{"formula": "y-Y2Si2O7", "case": "+1% biaxial strain in the (001) plane", "xc": "GGA-PBEsol", "theoretical smallest valence-to-conduction band gap at the same k-point [eV]": 5.239}